Computed values

Within DFT-r2SCAN, Re on Mg's site in MgZnO2 (Pmc21) (an ordered alloy) (remark: this charge state isn't settled) is found to have a Bader charge of the Re atom (defect charge +2) of 2.01 e and a Bader charge of the Re atom (defect charge +1) of 1.61 e.